DFT-HSE06 run on La2AlSi (space group Pmc21, #26) (remark: doubtful: it includes the strain energy of another functional's geometry) finished: E_form = -0.69 eV/atom
DFT-r2SCAN run on GeSiO4 (space group Pc, #7) finished: E_form = -2.40 eV/atom
AM05 run on In5GaAsPSb4 (space group Cm, #8) (remark: doubtful: it includes the strain energy of another functional's geometry) finished: E_form = -0.12 eV/atom
MACE-MPA-0 (machine-learned potential) run on Y2FeC2 (space group C2/m, #12) finished: E_form = -0.35 eV/atom
rVV10 run on HgInCl (space group I4/mmm, #139) finished: E_form = -0.68 eV/atom
r2SCAN+D3(BJ)-ATM run on NbTeSe (space group Cm, #8) finished: E_form = -0.75 eV/atom
r2SCAN+rVV10 run on Pt4Cu (space group I4/m, #87) finished: E_form = -0.08 eV/atom
DFT-PBEsol run on TaPt8 (space group I4/mmm) finished: E_form = -0.42 eV/atom
PET-OMat-S (machine-learned potential) run on GaSnTe (space group R-3m, #166) (remark: doubtful: it includes the strain energy of another functional's geometry) finished: E_form = -0.17 eV/atom
DFT-HSE06 run on Sn2Si3GeSe12 (space group P1) finished: E_form = -0.39 eV/atom
DFT-HSE06 run on In6GaSn2 (space group C2/m, #12) (remark: doubtful: it includes the strain energy of another functional's geometry) finished: E_form = 0.05 eV/atom
r2SCAN+SOC run on MgScPt (space group Pnma) finished: E_form = -0.95 eV/atom
DFT-r2SCAN run on InGa2P3 (space group C2, #5) finished: E_form = -0.46 eV/atom
DFT-PBEsol run on Ru2PO5 (space group I41/amd, #141) finished: E_form = -1.30 eV/atom
DFT-PBEsol run on Ag2AsS3 (space group Imm2) finished: E_form = -0.09 eV/atom
MS0 run on Cr3Au5 (space group Cmmm, #65) (remark: not the ground state; doubtful: it includes the strain energy of another functional's geometry) finished: E_form = 0.03 eV/atom
DFT-r2SCAN run on CsZnCd3PAs2 (space group Fmmm, #69) finished: E_form = -0.34 eV/atom
r2SCAN+SOC run on SrCu2AsSb (space group P4/nmm, #129) (remark: doubtful: it includes the strain energy of another functional's geometry) finished: E_form = -0.56 eV/atom
DFT-r2SCAN run on chalcopyrite zinc tin arsenide finished: E_form = -0.27 eV/atom [experimental value: formation enthalpy -58.6 kJ/mol, or -0.152 eV/atom]
DFT-r2SCAN run on La2IrRh2Hg (space group C2/m, #12) finished: E_form = -0.59 eV/atom
DFT-PBEsol run on Ba2SnGeO6 (space group P21, #4) finished: E_form = -2.28 eV/atom
DFT-HSE06 run on LaTl5Te4 (space group C2/m, #12) finished: E_form = -0.71 eV/atom
DFT-PBEsol run on Ti2Pt2In (space group P4/mbm, #127) finished: E_form = -0.78 eV/atom
SCAN+rVV10 run on La2Cu3Pd3Ni4 (space group Cmmm) (remark: doubtful: it includes the strain energy of another functional's geometry) finished: E_form = -0.34 eV/atom
DFT-PBEsol run on Ga5P2Sb3 (space group Imm2) finished: E_form = -0.19 eV/atom
DFT-PBEsol run on PdPtOCl2 (space group C2/c, #15) finished: E_form = -0.40 eV/atom
DFT-HSE06 run on La2NiGa6 (space group Fm-3m) (remark: doubtful: it includes the strain energy of another functional's geometry) finished: E_form = -0.65 eV/atom
rev-vdW-DF2 run on La2Cu3Ga (space group Fmmm) (remark: doubtful: it includes the strain energy of another functional's geometry) finished: E_form = -0.33 eV/atom
PET-OMat-S (machine-learned potential) run on MgCd5Ga2 (space group Amm2, #38) (remark: doubtful: it relaxed to a cell whose proportions differ from the given one's by over 8%) finished: E_form = 0.00 eV/atom
DFT-PBEsol run on Zr5Al (space group P-62m, #189) finished: E_form = -0.14 eV/atom
r2SCAN+SOC run on SrZn2Al5 (space group Immm, #71) (remark: doubtful: it includes the strain energy of another functional's geometry) finished: E_form = -0.18 eV/atom
PBEsol+D3 run on SnSeTe (space group C2, #5) finished: E_form = -0.17 eV/atom